First-principles data

HISS predicts that Cd substituting for Ga in a sheet of BiSb2GaSe6 (1 in 4) has a calculated max. energy gap near EF of 1.115 eV and a maximum atom-resolved spin moment of 0.072 μB.